Simulation summary

Calculations on BiLuO$_3$ in R$\bar{3}$, #148 (at 8 GPa) with DFT (PBEsol) yield a static permittivity of 23.4.
Calculations on ordered K$_{0.75}$Na$_{0.25}$CN in Fmm2, #42 with DFT (PBEsol) (remark: doubtful) yield a hole mass (harmonic mean over directions) of 4.013 m_e.
Calculations on AlHfTi$_6$ in P$\bar{6}$m2, #187 with PET-MAD-S 1.6 (machine-learned potential) yield an energy of formation of -0.09 eV per atom.
Calculations on SnCo$_2$Sc in Fm$\bar{3}$m, #225 with v2-sregTM yield a net moment of 0.26 μB per atom. Experimentally, SnCo2Sc (Fm-3m) has a saturation moment per atom of 0.255 μB (at 4.2 or 5 K).
With GW (G₀W₀@PBEsol), we obtain for Mg$_2$TiO$_4$ (magnesium orthotitanate) in Imma, #74 a calculated smallest direct gap of 6.498 eV.
With DFT (PBEsol), we obtain for Al$_2$NiTa in P4/mmm, #123 a resistivity times mean free path, ρλ (mean over directions) of 11.95 10⁻¹⁶ Ω m², a resistivity times mean free path, ρλ (in the basal plane) of 11.14 10⁻¹⁶ Ω m², a resistivity times mean free path, ρλ (along c) of 13.99 10⁻¹⁶ Ω m², a Poisson's ratio (Hill average) of 0.282, a longitudinal speed of sound in a polycrystal of 5.731 km/s and a transverse speed of sound in a polycrystal of 3.159 km/s.
Calculations on LiBa$_2$ in I4/mcm, #140 with HSE06 hybrid DFT yield a volume of 53.7 Å³ per atom.
With DFT (PBEsol), we obtain for ordered Sc$_{0.5}$Al$_{0.5}$N in Pmmm, #47 an elastic Debye temperature of 975.6 K.
Calculations on FeO (iron(II) oxide) in Cmcm, #63 with r2SCAN meta-GGA yield a net moment of 0.00 μB per atom.
Calculations on NaBO$_2$ (sodium metaborate) in Cmc2$_1$, #36 (+3% uniaxial strain along [010]) with HSE06 hybrid DFT yield a calculated smallest direct gap of 6.007 eV, an energy relative to the unstrained cell of 2.335 meV/atom and a uniaxial stress, positive in tension of 2.023 GPa.
Calculations on In$_2$CuCa in Cmcm, #63 (at 0.5 GPa) with r2SCAN meta-GGA yield a density of states within about 0.2 eV of the Fermi level of 0.279 states/eV per atom.
Calculations on ordered In$_{0.25}$Ga$_{0.25}$Al$_{0.5}$Sb in Amm2, #38 with r2SCAN meta-GGA yield an energy of formation of -0.23 eV per atom.